Computed values

Au$_3$SbS$_3$ in R3c, rhombohedral, temperature: 300 | Boltzmann equation in the hybrid HSE06 | average lattice thermal conductivity at room temperature from the Boltzmann transport equation (HSE06): 1.27 W/m·K | HSE06 Boltzmann-transport lattice thermal conductivity κ$_l$ along the poorest-conducting direction at room temperature: 1.14 W/m·K | ratio of maximum to minimum directional lattice thermal conductivity at room temperature from the Boltzmann transport equation with HSE06: 1.36 | mean fractional phonon linewidth ⟨Γ/ω⟩ at room temperature from HSE06: 1.0 %
yttrium scandium oxide (YSc$_7$O$_7$) in F$\bar{4}$3m, cubic | r2SCAN meta-GGA | rigidity modulus: 86 GPa | Young's modulus: 220 GPa
barium molybdenum oxide (Ba$_2$MoO$_5$) in Pna2$_1$, orthorhombic | r2SCAN meta-GGA | rigidity modulus: 38 GPa | Young's modulus: 96 GPa
ordered Na$_{0.2}$Li$_{0.8}$F in Cmc2$_1$, orthorhombic | r2SCAN meta-GGA | computed energy band gap: 7.69 eV
NbMg$_3$N$_3$F in R3m, rhombohedral | r2SCAN meta-GGA | −ε$_1$/ε$_2$ at 633 nm: 0.00 | R at 633 nm: 16 % | ⟨ε$_2$^inter⟩ (λ = 800–2500 nm): 4.9 | volume-normalized absorption cross-section of a small spherical particle in water, averaged over λ = 700–1350 nm: 7.1 μm² per μm³ | volume-normalized absorption cross-section of a small spherical particle in water, averaged over λ = 400–700 nm: 5.4 μm² per μm³
Ba-Ni-Ir compound Ba$_2$Ni$_2$Ir in R$\bar{3}$m, rhombohedral | r2SCAN+rVV10 | average volume per atom: 28.9 Å³/atom
lutetium hafnium indium nitride (LuHfInN) in P6$_3$mc, hexagonal | DFT (PBEsol) | computed energy band gap: 0.00 eV
ordered Hg$_{0.5}$Cd$_{0.5}$SiAs$_2$ in I$\bar{4}$, tetragonal | r2SCAN meta-GGA | average volume per atom: 24.0 Å³/atom
Rb-Au compound RbAu in Fm$\bar{3}$m, cubic, (1 0 0) slab | r2SCAN meta-GGA | E$_{surf}$: 0.12 J/m²
Ti3ON in Imm2 | r2SCAN meta-GGA | ΔH$_f$: -1.94 eV/atom
Pd$_6$BH$_3$ in P31m, trigonal | r2SCAN with the coupling to phonons | electronic heat capacity coefficient γ$_{el}$ (r2SCAN functional): 8.29 mJ/(mol K²)
ScTaB4 in P6/mmm, (11-24) surface | r2SCAN meta-GGA | E$_{surf}$: 2.97 J/m²
cesium gadolinium copper sulfide (CsGd$_2$CuS$_4$) in Cmcm, orthorhombic | Boltzmann equation in r2SCAN+rVV10 | r2SCAN BTE coherent share of κ$_{lat}$ at room temperature: 4.05 % | mean ratio of phonon line width to phonon frequency at room temperature (DFT-BTE, r2SCAN): 1.75 %
NaCuMgSiS4 in Pc | DD-RSH-CAM with spin-orbit coupling | computed DD-RSH-CAM direct–fundamental gap difference E$_g$,dir − E$_g$: 0.18 eV
K$_3$As$_4$OBr$_2$Cl$_4$F$_7$ in P1, triclinic | HSE06, of the electrons alone, at long wavelengths | Δn: 0.286 | refractive index: 1.551
aluminum molybdenum oxide (AlMoO$_4$) in C2/m, monoclinic, temperature: 300 | r2SCAN meta-GGA | κ$_L$ along the highest-κ direction at room temperature (r2SCAN, BTE): 36.63 W/m·K | isotopically pure average lattice thermal conductivity at room temperature (r2SCAN, BTE): 28.11 W/m·K | r2SCAN BTE 4ph share of heat-carrying phonon scattering at room temperature: 2.8 % | phonon mean-free-path at a normalised accumulated thermal conductivity of 0.5 at room temperature (Peierls–Boltzmann equation, r²SCAN): 42.5 nm | a-axis lattice thermal conductivity at room temperature (r2SCAN, phonon BTE): 21.78 W/m·K | component of the lattice thermal conductivity tensor along b at room temperature (DFT-r2SCAN, BTE): 36.63 W/m·K